{"compound": "cleavage of the Si–Sb bond between SiF3 and SbH2 by OH⁻ (aq), cluster model of antimony-doped Si", "system": "extra explicit waters: 3, etchant: 1 M, mechanism: associative", "method": "r²SCAN-D4/SMD//B3LYP-D4", "remark": "this method missed its lab check", "G(reactant complex) − G(separated reactants) at 25 °C [kJ/mol]": 32.4, "relative Gibbs energy of intermediate 1 (adduct, 25 °C, separated reactants = 0) [kJ/mol]": -62.6, "ΔG‡(TS2) with respect to the separated reactants for Si–Sb bond scission at 25 °C [kJ/mol]": -33.2, "free energy of intermediate 2, with the bond cleaved and a new group on the centre, relative to the isolated reactants at 25 °C [kJ/mol]": -57.6, "free energy of the third intermediate, with the bond cleaved and a new group attached to the centre, with respect to the isolated reactants at 25 °C [kJ/mol]": -46.1, "relative Gibbs energy of TS4 (hydrogen transfer, 25 °C, separated reactants taken as zero) [kJ/mol]": -42.5}
{"compound": "rhombohedral LaAlO3", "space_group": "R-3c", "system": "Si on Al's site next to interstitial H, charge 0, C1 symmetry, local vibrational mode: the 3rd highest of 3", "method": "r2SCAN", "remark": "may depend on the cell's size and k-points", "mode frequency (harmonic) [cm-1]": 1223, "harmonic LVM frequency ω after D-for-H substitution at the defect [cm-1]": 908, "ω_harm (¹⁶O→¹⁸O, one O at 1.73 Å from defect Si) [cm-1]": 1220}
{"compound": "α-cristobalite SiO2 (101) with silanol number αOH = 4.9 nm⁻² (single silanols)", "system": "N atom (in C9H17N2Zr; bonded to 2 C and Zr; accepting an H bond from O; one of 2 alike) of the adsorbed product of the step O-H* + ZrCp(NMe2)3 → O-Zr(C5H5)(NMe2)2* + HNMe2, adsorbed at a surface density of 0.61 × 10¹⁴ per cm²", "method": "HSE06 ΔSCF on r²SCAN+rVV10 geometries", "remark": "not checked against measurements; the product may have lower forms", "N 1s CLS relative to gas-phase ZrCp(NMe2)3 reference (N bonded to 2 C and Zr, mean over 3 atoms) [eV]": 0.71}
{"compound": "polar orthorhombic (Pca21) ZrO2 with Si on 3.12% of the cation sites and Ti on 3.12% of the cation sites", "system": "stress-free, one quasi-random Zr30SiTiO64 cell, lowest unconstrained path found for polarization reversal in 32 formula units", "method": "PBEsol", "remark": "not checked against measurements; the polar phase is strongly distorted", "ferroelectric switching barrier [meV per formula unit]": 1.4}